{"compound": "subsurface C interstitial in Mo(100)", "system": "1.3 C atoms/nm², lowest-energy site within 2.15 Å below the surface", "method": "rev-vdW-DF2", "remark": "this method missed its lab check on pure metals", "absorption energy (C taken from gaseous CH4 minus 2 H2, negative if exothermic) [eV]": 1.41, "energy relative to C on the surface [eV]": 1.67}